* ordered InSbSe₀.₇₅S₀.₂₅ (No. 8): vdW-DF-C09 (remark: doubtful: it includes the strain energy of another functional's geometry) energy of mixing from InSbSe and InSbS in the Pm structure 0.126 meV/atom
* ordered InSbSe₀.₅S₀.₅ (No. 6): TPSSh (remark: doubtful: it includes the strain energy of another functional's geometry) energy of mixing from InSbSe and InSbS in the Pm structure -1.865 meV/atom